Simulation summary

Crystal & Symmetry & Method & Result \\
\hline
AlO5Ti2 & Cmc21 & r²SCANh & net magnetic moment μ 0.00 μB per atom \\
Ho3N2Se & P63/mmc & DFT (r2SCAN) & λ⟨ω²⟩ (r2SCAN, with any SOC correction) 274 meV²; electron-phonon-coupling-weighted log-average phonon energy 24.3 meV \\